DFT results

When Ti4AsSbBi2 [P2/m] is calculated with rev-vdW-DF2 (remark: doubtful: it includes the strain energy of another functional's geometry), the E_f is -0.35 eV/atom.
When WNbS₂Se₂ [P-6m2, hexagonal] is calculated with optB88-vdW, the density of states N(E) averaged over approximately EF ± 0.2 eV is 0.473 states/eV per atom.
We ran DFT (PBEsol) on GaAuBi2 [R3m] and found that its wavenumber of the lowest-lying optical phonon at the Brillouin zone centre (negative if imaginary) is 22.57 cm^-1.
We ran PBEsol on HSE06 bands with spin–orbit coupling on ZnSiN2 [I-42d] and found that its isotropic average of the electron mobility at T = 300 K is 392.4 cm2/V·s, its ab-plane electron mobility μe at T = 300 K is 439.4 cm2/V·s, its μe,∥c (300 K) is 298.5 cm2/V·s, its hole mobility at 300 K averaged over x, y and z is 45.06 cm2/V·s, its basal-plane μp at 300 K is 46.13 cm2/V·s and its out-of-plane (c-axis) hole mobility at 300 K is 42.91 cm2/V·s.
We ran r2SCAN+SOC on Zr2Zn3Ge [Pmm2] and found that its average volume per atom is 17.0 A^3/atom.
We ran HISS on MgCd₃O₄ [P-43m, cubic] and found that its theoretical band gap is 2.63 eV.
We ran DFT (PBEsol) on Au2AgInSb [P3m1] and found that its average volume per atom is 21.9 A^3/atom.
When LaIr₂B₂N [I4/mmm, tetragonal] is calculated with SCAN+rVV10, the average volume per atom is 12.5 A^3/atom.
When CaCuGa₂Si [Imm2, orthorhombic] is calculated with r2SCAN meta-GGA, the E_f is -0.40 eV/atom.
We ran DFT (PBEsol) on Cs₂KRhF₆ [Fm-3m, cubic] and found that its E_f is -2.40 eV/atom.
We ran SevenNet-l3i5+D3(BJ) (machine-learned potential) on aluminium niobate (AlNbO₄) [P2/c, monoclinic] and found that its average volume per atom is 10.2 A^3/atom.
When mercury(II) fluoride (HgF₂) [Pnma, orthorhombic] is calculated with DFT (PBEsol), the E_f is -1.39 eV/atom. In experiments on HgF2 (Fm-3m), the formation enthalpy is -100 kcal/mol (298 K).
We ran r2SCAN meta-GGA on Mn2CdSi [P4/mmm] and found that its magnetic moment is 1.41 Bohr magnetons per atom.
When LiTaSe₃ [R3c, rhombohedral] is calculated with DFT (PBEsol) (remark: without LO-TO splitting), the ω_max(Γ) is 313 cm^-1.
We ran r2SCAN meta-GGA on Sr₂Y₂CuAgSe₆ [Amm2, orthorhombic] (remark: without LO-TO splitting) and found that its ω_max(Γ) is 201 cm^-1.
When B₂PAs [I-42d, tetragonal] is calculated with HSE06 hybrid DFT, the theoretical band gap is 1.88 eV.
When Sc₄Sb₂AsTe [Cmmm, orthorhombic] (fixed Sc₄Bi₂AsTe cell) is calculated with WC, the density of states N(E) averaged over approximately EF ± 0.2 eV is 0.366 states/eV per atom.
We ran DFT-LDA on Ti₂ZrVGe₂ [P-4m2, tetragonal] and found that its average volume per atom is 15.8 A^3/atom.
When SnGe₃Si₆ [Imm2, orthorhombic] (+3% isotropic strain within the (100) plane) is calculated with BEEF-vdW (remark: doubtful: the gap is so narrow that the bands may be crossed or inverted), the theoretical band gap is 0.03 eV.
When SrPdO₃ [P6₃mc, hexagonal] is calculated with HSE06 hybrid DFT, the theoretical band gap is 3.44 eV.
We ran PET-OMat-S+D3(BJ) (machine-learned potential) on chalcopyrite zinc tin diarsenide [I-42d, tetragonal] (uniaxial [001] strain of -1.6%) and found that its wavenumber of the lowest-lying optical phonon at the Brillouin zone centre (negative if imaginary) is 50.47 cm^-1.
When Co₂PtNi [I4/mmm, tetragonal] ((100)-plane biaxial strain: -3%, cell clamped out of plane) is calculated with r2SCAN meta-GGA, the wavenumber of the lowest-lying optical phonon at the Brillouin zone centre (negative if imaginary) is 167.3 cm^-1.
When W₂MoGeC₄ [P3m1, trigonal] ((11-20)-plane biaxial strain: +1%, cell clamped out of plane) is calculated with DFT-LDA, the density of states N(E) averaged over approximately EF ± 0.2 eV is 0.539 states/eV per atom.
We ran DFT (PBEsol) on ScAgZnAl [F-43m, cubic] (remark: without LO-TO splitting) and found that its ω_max(Γ) is 242 cm^-1.